HfTi2Ga in P4/mmm by r²SCAN => Ti-site μ_spin magnitude (incl. SOC) 0.66 μB
Ti2CrPt9 in P4/mmm by r²SCAN => Cr-site μ_spin magnitude (incl. SOC) 3.37 μB, net spin magnetisation including spin-orbit coupling 3.45 μB per formula unit
HfNi2B4 in Immm by r²SCAN => Ni-site μ_spin magnitude (incl. SOC) 0.16 μB, net spin magnetisation including spin-orbit coupling 0.38 μB per formula unit
CsPuHCl6 in P1 by r²SCAN+rVV10 => Pu-site μ_spin magnitude (incl. SOC) 3.63 μB, net spin magnetisation including spin-orbit coupling 3.85 μB per formula unit
TlMn3(CO3)4 in R32 by r²SCAN+U => Tl-site μ_spin magnitude (incl. SOC) 0.20 μB, Mn-site μ_spin magnitude (incl. SOC) 4.20 μB, net spin magnetisation including spin-orbit coupling 14.00 μB per formula unit
In2TaBr6 in P-1 by r²SCAN+rVV10 => Ta-site μ_spin magnitude (incl. SOC) 0.56 μB
Mn2Fe2NiIrAl2 in P-4m2 by r²SCAN => Mn-site μ_spin magnitude (incl. SOC) 3.29 μB, Ni-site μ_spin magnitude (incl. SOC) 0.59 μB
Li2AcUF8 in I-4 by r²SCAN+U => U-site μ_spin magnitude (incl. SOC) 2.43 μB, net spin magnetisation including spin-orbit coupling 2.90 μB per formula unit